First-principles data

compound  space group  system  theory  remark  isotropic ⁶³Cu hyperfine coupling a [MHz]  axial ⁶³Cu hyperfine coupling b (A∥ = a + 2b) [MHz]
monoclinic HfO2  P21/c  Lu on Hf's site next to interstitial Cu, charge -1, spin 1/2, about C1 symmetry, nucleus: Cu with 4 O at 1.96 to 2.34 Å, 3 Hf at 2.59 to 2.74 Å and 1 Lu at 2.64 Å, part of the defect and with the most spin  r2SCAN on HSE06 geometries  transition-metal guests' couplings missed their lab check; this charge is never the stable one  2029  42.8